DFT results

crystal	system	theory	remark	energy of the transition state less that on the clean surface, both relative to the gas [eV]
reaction Cu(P(CH3)3)(Cp)* → Cu(Cp)* + P(CH3)3* on Al-terminated θ-CuAl2(001) precovered with 6.0 C2H5 per nm²	simulation cell of 1.83 nm² in the surface plane	r2SCAN+rVV10//rev-vdW-DF2	the same calculation in rev-vdW-DF2 missed its lab check on clean surfaces' barriers; the surface itself rearranges; the layer rearranges into a higher form than its reference, and a lower one may exist; the search may have missed a lower arrangement of the layer; getting through the layer probably has a higher barrier; it binds differently on the clean surface	2.45
IrF<sub>6</sub>* → IrF<sub>5</sub>* + F* on Ir(211) precovered with 7.3 CO/nm²	simulation cell of 1.09 nm² in the surface plane	r2SCAN+rVV10//rev-vdW-DF2	the same calculation in rev-vdW-DF2 missed its lab check on clean surfaces' barriers; the layer has a lower arrangement that the search missed; the barrier may be too high, as the path starts above the reactants' lowest state; the layer rearranges into a higher form than its reference, and a lower one may exist; it binds differently on the clean surface	1.13
decomposition of surface-bound SiH<sub>2</sub>I<sub>2</sub> to surface-bound SiHI<sub>2</sub> and H on Si-terminated IrSi(011) (b < a < c) bearing an Si precoverage of 7.6 per nm²	simulation cell of 1.57 nm² in the surface plane	optB88-vdW//rev-vdW-DF2	the same calculation in rev-vdW-DF2 missed its lab check on clean surfaces' barriers; it binds differently on the clean surface	0.21
reaction AlH(CH3)2* → AlH(CH3)* + CH3* on Al/Ni-terminated NiAl(110) precovered with 2.4 dmap per nm²	1.64 nm² cell, dmap: 1-dimethylamino-2-propoxide	rev-vdW-DF2	this method missed its lab check on clean surfaces' barriers; the layer has a lower arrangement that the search missed; it binds differently on the clean surface; the clean surface's cell may differ in width	0.49
chd* → cyclo[CH<sub>2</sub>CHCHCHCHCH]* + H* on Rh(111) with 6.0 Cl nm⁻² preadsorbed	1.01 nm² cell, chd: 1,3-cyclohexadiene	r2SCAN+rVV10//rev-vdW-DF2	the same calculation in rev-vdW-DF2 missed its lab check on clean surfaces' barriers; the layer rearranges into a higher form than its reference, and a lower one may exist; the slab's lower magnetic state isn't used; the clean surface's value is doubtful	1.21
dissociation of Ru(acac)3* into Ru(acac)2* and acac* on Ru(10-15) with 5.9 preadsorbed O atoms per nm²	1.69 nm² cell, acac: acetylacetonate	rev-vdW-DF2	this method missed its lab check on clean surfaces' barriers; the layer rearranges into a higher form than its reference, and a lower one may exist; the search may have missed a lower arrangement of the layer; the clean surface was searched harder than the layer	2.47
reaction SiH<sub>3</sub>CH<sub>3</sub>* → SiH<sub>2</sub>CH<sub>3</sub>* + H* on Si-terminated CoSi<sub>2</sub>(111) precovered with 3.4 acac per nm²	1.49 nm² cell, acac: acetylacetonate	optB88-vdW//rev-vdW-DF2	the same calculation in rev-vdW-DF2 missed its lab check on clean surfaces' barriers; the layer has a lower arrangement that the search missed; the clean surface's cell may differ in width	0.82
the reaction MoH2Cp2* → MoH2(cyclo[CCHCHCHCH])(Cp)* + H* on Mo(321) precovered with 10.8 NH per nm²	1.67 nm² cell	r2SCAN+rVV10//rev-vdW-DF2	the same calculation in rev-vdW-DF2 missed its lab check on clean surfaces' barriers; it binds differently on the clean surface	4.70
dissociation of adsorbed Si<sub>2</sub>H<sub>6</sub> into SiH<sub>3</sub>SiH<sub>2</sub>* and H* on Si-terminated NbSi<sub>2</sub>(10-12) bearing 7.8 CH<sub>3</sub> per nm²	simulation cell of 1.53 nm² in the surface plane	optB88-vdW//rev-vdW-DF2	the same calculation in rev-vdW-DF2 missed its lab check on clean surfaces' barriers; the surface itself rearranges; the layer rearranges into a higher form than its reference, and a lower one may exist; may include a further rebuilding of the surface; only an estimate, as no saddle converged; it binds differently on the clean surface	0.82
reaction Ru(C6H6)(chd)* → Ru(chd)* + C6H6* on Al-terminated RuAl(100) precovered with 1.9 CH3CH(CH2)CH3 per nm²	1.61 nm² cell, chd: 1,3-cyclohexadiene	optB88-vdW//rev-vdW-DF2	the same calculation in rev-vdW-DF2 missed its lab check on clean surfaces' barriers; only an estimate, as no saddle converged; it binds differently on the clean surface; the clean surface's value is doubtful	-0.46
reaction TiCpCl3* → TiCpCl2* + Cl* on Si-terminated C54-TiSi2(111) precovered with 13.9 H per nm²	simulation cell of 1.36 nm² in the surface plane	rev-vdW-DF2	this method missed its lab check on clean surfaces' barriers; the surface itself rearranges; may include a further rebuilding of the surface; it binds differently on the clean surface	0.47
reaction Si<sub>2</sub>Cl<sub>6</sub>* → SiCl<sub>2</sub>SiCl<sub>3</sub>* + Cl* on Ni-terminated δ-Ni<sub>2</sub>Si(100) (b < a < c) with 22.9 Ni per nm² preadsorbed	simulation cell of 1.05 nm² in the surface plane	r2SCAN+rVV10//rev-vdW-DF2	the same calculation in rev-vdW-DF2 missed its lab check on clean surfaces' barriers; may include the slab's own magnetism; the saddle is mainly another motion than the bond's breaking; the clean surface's value is doubtful	-0.46